Calculations on Ta(NMe2)5 adsorbed on bare Si(100), with buckled dimers (p(2×2)) (coverage 0.85 per nm², intact) with RPBE-D3//r²SCAN+rVV10 (remark: the same calculation in r2SCAN+rVV10 missed its lab check; partly dissociated, with a bond stretched by over 18%; at best metastable, as a reacted form is lower in r2SCAN+rVV10) yield a binding energy to the surface (negative if bound) of -1.63 eV. Calculations on tricarbonyl(1,3-cyclohexadiene)ruthenium adsorbed on hydroxylated α-Al2O3(0001), with 15.3 bridging OH per nm² (molecularly adsorbed at 0.73 per nm²) with HSE06-D3//r²SCAN+rVV10 (remark: not checked against measurements) yield a binding energy to the surface (negative if bound) of -0.86 eV. With r²SCAN+rVV10, we obtain for trisilylamine adsorbed on Ru(0001), with a full layer of H in fcc hollows (molecularly adsorbed at 0.99 per nm²) (remark: not checked against measurements) a binding energy to the surface (negative if bound) of -0.58 eV. With HSE06-D3//r²SCAN+rVV10, we obtain for Ru(EtCp)2 adsorbed on fluorinated wurtzite ZnO(10-10), with 11.9 F per nm² (molecularly adsorbed at 0.50 per nm²) (remark: not checked against measurements; the surface is metastable, as it has a lower form; a bond of the surface opens) a binding energy to the surface (negative if bound) of -1.48 eV. With RPBE-D3//r²SCAN+rVV10, we obtain for BuSH adsorbed on bare monoclinic WO3(001) (molecularly adsorbed at 0.92 per nm²) (remark: not checked against measurements) a binding energy to the surface (negative if bound) of -1.10 eV. With rev-vdW-DF2//r²SCAN+rVV10, we obtain for Ru(acac)3 adsorbed on hydroxylated monoclinic ZrO2(-111), with 4.5 bridging OH per nm² (molecularly adsorbed at 0.56 per nm²) (remark: not checked against measurements; partly dissociated, with a bond stretched by over 18%; a bond of the surface opens) a binding energy to the surface (negative if bound) of -1.51 eV. Calculations on Ta(NMe2)5 adsorbed on a free monolayer of MoS2 (molecularly adsorbed at 0.72 per nm²) with HSE06-D3//r²SCAN+rVV10 (remark: not checked against measurements) yield a binding energy to the surface (negative if bound) of -1.14 eV. Calculations on CO adsorbed on single-layer WS2 without a substrate (molecularly adsorbed at 0.72 per nm²) with RPBE-D3//r²SCAN+rVV10 (remark: not checked against measurements) yield a binding energy to the surface (negative if bound) of -0.14 eV. With r²SCAN+rVV10//rev-vdW-DF2, we obtain for N2H4 on Cl-precovered Rh(111) (4.0 Cl/nm²) (surface cell area 1.01 nm²) (remark: the same calculation in rev-vdW-DF2 missed its lab check on clean surfaces; the slab's lower magnetic state isn't used) a ΔE_ads (negative for stable adsorption) of -1.89 eV and a ΔE_ads relative to the clean surface (positive = weaker adsorption) of -0.13 eV. With r²SCAN+rVV10, we obtain for NH2 on the Ti-ended clean TiN(111) slab (molecularly adsorbed at 1.08 per nm²) (remark: this method missed its lab check; the slab's magnetism is unchecked; the slab's magnetism is probably much exaggerated) a binding energy to the surface (negative if bound) of -4.40 eV. Calculations on O3 adsorbate on bixbyite In2O3(111) bearing 3.4 bridging F per nm² from fluorination (molecularly adsorbed at 0.56 per nm²) with HSE06-D3//r²SCAN+rVV10 (remark: not checked against measurements) yield a binding energy to the surface (negative if bound) of -0.42 eV. With RPBE//rev-vdW-DF2, we obtain for SiCl2 on the (111) surface of iridium (remark: the same calculation in rev-vdW-DF2 missed its lab check) a ΔE_ads (negative for stable adsorption) of -2.64 eV and a formation energy relative to HCl(g), SiH4(g) and H2(g) of -2.72 eV. With RPBE-D3//r²SCAN+rVV10, we obtain for WF6 on Ge(100)-(2×1) bearing an OH–H pair on every dimer in the same-side (non-alternating) arrangement along the row (molecularly adsorbed at 0.78 per nm²) (remark: not checked against measurements) a binding energy to the surface (negative if bound) of -0.42 eV. Calculations on Hf(OiPr)4 adsorbed on β-Si3N4(0001) with 6.0 NH2 and 6.0 NH per nm² (coverage 0.67 per nm², intact) with RPBE-D3//r²SCAN+rVV10 (remark: not checked against measurements; counts from the monomer, though the vapour can be largely dimers) yield a binding energy to the surface (negative if bound) of -1.40 eV. Calculations on atomic Cl adsorbed on bare Ta(110) (coverage 0.81 per nm²) with rev-vdW-DF2 (remark: the same calculation in r2SCAN+rVV10 missed its lab check) yield a binding energy to the surface (negative if bound) of -4.77 eV and an E_ads (vs. ½ Cl2) of -3.35 eV. With ωB97M-V//r²SCAN+rVV10, we obtain for hexafluorobutadiene adsorbed on α-quartz SiO2(0001) with 9.7 geminal silanols per nm² (molecularly adsorbed at 0.70 per nm²) (remark: the same calculation in r2SCAN+rVV10 missed its lab check) a binding energy to the surface (negative if bound) of -0.46 eV. With RPBE//rev-vdW-DF2, we obtain for AlBr2I adspecies on the Al termination of Al3Ta(110) (remark: the same calculation in rev-vdW-DF2 missed its lab check) a ΔE_ads (negative for stable adsorption) of -1.53 eV and a formation energy w.r.t. Al(s) + HBr(g) + HI(g) + H2(g) of -4.36 eV. With HSE06-D3//r²SCAN+rVV10, we obtain for GaMe3 adsorbed on bare bixbyite Y2O3(111) (molecularly adsorbed at 0.52 per nm²) (remark: not checked against measurements) a binding energy to the surface (negative if bound) of -2.32 eV. With rev-vdW-DF2//r²SCAN+rVV10, we obtain for N2 adsorbed on hydroxylated anatase TiO2(001), with 4.7 terminal OH per nm² (coverage 0.78 per nm², intact) (remark: not checked against measurements; the real surface's reconstruction is left out) a binding energy to the surface (negative if bound) of -0.16 eV. With RPA+rSE@PBEsol//r²SCAN+rVV10, we obtain for HBr precursor or reactant on an unpassivated monoclinic HfO2(-111) surface (molecularly adsorbed at 0.76 per nm²) (remark: not checked against measurements; at best metastable, as a reacted form is lower in r2SCAN+rVV10) a binding energy to the surface (negative if bound) of -0.51 eV. Calculations on I2 on Si-terminated tetragonal MoSi2(112) with RPBE//rev-vdW-DF2 (remark: the same calculation in rev-vdW-DF2 missed its lab check) yield a ΔE_ads (negative for stable adsorption) of -0.79 eV and an energy of formation from HI(g) and H2(g) of -0.72 eV. Calculations on NH2 adsorbed on 4H-SiC(0001), with one OH on each top Si atom (coverage 1.02 per nm², intact) with r²SCAN+rVV10 (remark: not checked against measurements; an idealized termination) yield a binding energy to the surface (negative if bound) of -0.35 eV. With vdW-DF2, we obtain for SnMe(NMe2)3 adsorbed on bare Cu(111) (molecularly adsorbed at 0.67 per nm²) (remark: the same calculation in r2SCAN+rVV10 missed its lab check; at best metastable, as a reacted form is lower in r2SCAN+rVV10) a binding energy to the surface (negative if bound) of -1.42 eV. With rev-vdW-DF2, we obtain for adsorbed NO on Co/Si-terminated CoSi2(110) (remark: this method missed its lab check) a ΔE_ads (negative for stable adsorption) of -2.17 eV and a formation energy relative to NH3(g), H2O(g) and H2(g) of 2.05 eV.